Calculated properties

At the HSE06 level, Y2Cu2In (space group P4/mbm) shows a computed energy gap of 0.00 eV.
At the B3PW91 level, MgCd4STe4 (space group I-4m2) shows a computed energy gap of 2.14 eV.
According to r²SCAN+rVV10, CuPdSn2S6 (space group Cm) (remark: doubtful: the gap is so narrow that the bands may be crossed or inverted) has a computed energy gap of 0.05 eV.
According to r²SCAN+D3(BJ)-ATM, C6H4BClF3PO2 (space group C2/c) has a computed energy gap of 3.48 eV.